Cu2Al2Te3Se in C2, (001) surface
functional: r2SCAN+rVV10
surface energy per unit area: 0.57 J m-2

LaMg2H7 in P41212, (102) surface
functional: r2SCAN
surface energy per unit area: 0.64 J m-2

Ba1 O4 S1 in I4<sub>1</sub>/amd, (112) face
functional: r2SCAN
surface energy per unit area: 0.42 J m-2

barium manganese oxide (Ba<sub>2</sub>MnO<sub>4</sub>) in Pnma, (001) face
functional: r2SCAN
surface energy per unit area: 0.54 J m-2

Mg3 N1 Sb1 in Pm-3m, (210) face
functional: r2SCAN
surface energy per unit area: 1.11 J m-2

Mn3Fe3Ga2 in Pmmm, (010) surface
functional: r2SCAN
surface energy per unit area: 1.89 J m-2

gadolinium cadmium selenide (Gd<sub>2</sub>CdSe<sub>4</sub>) in Fd-3m, (111) face
functional: r2SCAN
surface energy per unit area: 0.60 J m-2

molybdenum nickel phosphide (MoNiP<sub>8</sub>) in P-31c, (10-12) face, non-spin-polarized
functional: r2SCAN
surface energy per unit area: 1.02 J m-2

ceria (CeO<sub>2</sub>), (331) face
functional: r2SCAN
surface energy per unit area: 1.09 J m-2
observed: CeO2 (Fm-3m): mean surface energy 1.16 J/m² (surface enthalpy, anhydrous surface, averaged over facets, calorimetry on nanoparticles)

CeMo6S8 in R-3, (10-11) surface
functional: r2SCAN+rVV10
surface energy per unit area: 0.94 J m-2

B2 Fe1 Rh3 Ru2 Sc2 in Pbam, (310) face
functional: r2SCAN
surface energy per unit area: 2.44 J m-2

Ti3TlC in Pm-3m, (100) surface
functional: r2SCAN
surface energy per unit area: 1.87 J m-2